DFT results

HSE06 predicts that Si on O's site in rutile SnO2 (P42/mnm) (remark: this charge state isn't settled) has a nearest-neighbour Si–O distance, charge state +6 of 1.63 Å, a distance of the Si atom from the lattice site, charge +6 of 2.80 Å, a nearest-neighbour Si–O distance, charge state +4 of 1.64 Å and a distance of the Si atom from the lattice site, charge +4 of 3.00 Å.
r2SCAN predicts that O interstitial in amorphous Ga2O3 (at a site where it rests at charge 0 as a peroxide ion, with O bonded to Ga at 1.95 Å, Ga at 2.10 Å, and O bonded to Ga at 1.93 Å, Ga at 2.01 Å, Fermi level at the conduction band minimum, against ½O2) (remark: a learned potential made the glass; not checked against measurements, and a related check on crystals missed; a single hole may be bound too weakly; one site in one model) has a defect formation energy, q = -1 of -0.90 eV.
HSE06 gives interstitial Rh in monoclinic HfO2 (P21/c) (net spin 0 μB at charge +1 and 1 μB at charge 0) (remark: one charge is never the lowest (negative U); a lower electronic state was found; such barriers missed their lab check, and real ones can be far lower) a classical barrier for electron capture at charge state +1 (configuration-coordinate diagram) of 0.01 eV and a Marcus barrier for conduction-band electron capture by the +1 charge state of 0.02 eV.
r2SCAN predicts that C (Fd-3m) (in biaxial tension in (111), equal strains in the plane, free along its normal) has a true stress averaged over the two in-plane directions at ε_biax = 12% of 87.4 GPa, a true stress averaged over the two in-plane directions at ε_biax = 14% of 92.6 GPa, a true stress averaged over the two in-plane directions at ε_biax = 16% of 95.9 GPa, a true stress averaged over the two in-plane directions at ε_biax = 18% of 97.8 GPa, a true stress averaged over the two in-plane directions at ε_biax = 20% of 98.4 GPa and a true stress averaged over the two in-plane directions at ε_biax = 22% of 97.9 GPa.
a mean-field microkinetic model on RPBE//rev-vdW-DF2 (worse than guessing on published processes) predicts that molybdenum deposition on the (110) face of Mo by thermal ALD cycles of (η⁵-C5H5)Mo(CO)2(NO)/O2/H2 (doses: 10 Pa for 2 s then 100 Pa for 10 s then 100 Pa for 10 s, with 5 s purges) (remark: this model missed its lab check; the model has no sink for the precursor's carbon, so any that stays limits growth; saturation is unsure, as dense layers rebuild the surface; near this end, the cycles swing, perhaps falsely, and their mean is taken) has an onset temperature of the ALD window in a scan from 50 to 400 °C of 325 °C.
PBEsol predicts that Sb on the B site (Sb(B)) in cubic BAs (charge +2) (remark: from a small supercell, whose images affect the defect strongly) has an antimony–arsenic distance for the 4 closest arsenic neighbors of 2.46 Å and a Sb–As bond-stretching stiffness for each of the 4 As atoms closest to Sb of 12.7 eV/Å².
ωB97M-V//ωB97X-D3(BJ) predicts that gaseous Si(OEt)3 (name: triethoxosilicon) has a contribution of silicon 3p atomic orbitals to the molecular orbital holding the excess electron in the relaxed anion of 39 %, a contribution of silicon 3s atomic orbitals to the molecular orbital holding the excess electron in the relaxed anion of 30 %, a contribution of oxygen 2p atomic orbitals to the molecular orbital holding the excess electron in the relaxed anion of 20 %, a contribution of carbon 2p atomic orbitals to the molecular orbital holding the excess electron in the relaxed anion of 4 % and a r.m.s. radius of the attached electron's orbital in the geometry-optimised anion of 1.8 Å.
r2SCAN+rVV10 gives a shorted capacitor of polar (Pca21) Hf0.5Zr0.5O2 (001) between Si-ended CoSi2(001) electrodes (8 cation planes thick, ordered alloy, fluorite-type CoSi2 strained to fit the film, abrupt single-domain model, polarization counted from cubic fluorite) (remark: not checked against measurements) a minimum principal strain of the electrode matched to the film (tensile positive) of -5.1 % and an algebraically larger principal strain of the electrode made commensurate with the film (compression negative) of -1.2 %.
r2SCAN molecular dynamics predicts that one impact of a neutral 25 eV He atom on bare W(100) (incident along the normal, on a line that passes 1.27 Å from W at the top and 1.01 Å from W 1.5 Å below the top, slab at 0 K, depths below the host's highest atom, negative above it) (remark: one trajectory, not a mean) has a potential energy gain after 73.3 fs of 2.47 eV.
PBEsol (partly with r2SCAN force constants) + T-matrix and Boltzmann transport predicts that a Rh substitutional (Rh(Ge)) in alpha-Ge (charge -1, no free-carrier scattering, 1e20 defects/cm³) (remark: the same calculation in r2SCAN missed its lab check on dopants that give free carriers; rough, as its electronic state depends on the k-points; the host's gap nearly or wholly closes in this functional; the force constants are rough; sensitive to a small gap between the defect's levels) has a LTC at 300 K with a 20 nm boundary MFP of 5.47 W/m-K, a LTC at 300 K with a 100 nm boundary MFP of 9.46 W/m-K and a LTC at 300 K with a 1000 nm boundary MFP of 12.8 W/m-K.
rev-vdW-DF2 gives adsorbed Sc(CH3NCH2)(N(CH3)2) on Al3Sc(111) with Al/Sc termination a maximum C–N bond distance in the adsorbate of 1.47 Å, a maximum Sc–C bond distance in the adsorbate of 2.74 Å and a carbon–hydrogen bond length in the adsorbate of 1.15 Å.
LAK on r2SCAN geometries predicts that an O atom (bonded to 1 In, 1 Ga and 1 Zn at 1.87 to 2.09 Å) in a-InGaZnO4 at a low density of 5.53 g/cm³ (defect-free, quenched sample 1) (remark: such values missed their lab check; a learned potential made the glass) has a NQCC C_Q for ¹⁷O of 3.65 MHz.